{"formula": "Sn(110)", "sg": "Fm-3m, no. 225", "case": "film thickness 8.5 Å", "xc": "PET-OMat-S (machine-learned potential)", "γ_surf [J/m2]": 0.30, "experiment": "Sn (I41/amd): mean surface energy 0.685 J/m² (solid-vapour, at the melting point)"}
{"formula": "Nb2Al2SrBa3O12", "sg": "I4mm, no. 107", "xc": "PBEsol", "remark": "doubtful", "direction-averaged hole mass mh (harmonic mean) [m₀]": 1.410}